crystal; space group; functional; remark; E_mix (ref. HfGaAl₂ and HfGaTl₂, both I4/mmm) [meV atom⁻¹]
HfGaAlTl; F222; LDA; doubtful: it includes the strain energy of another functional's geometry; 3.870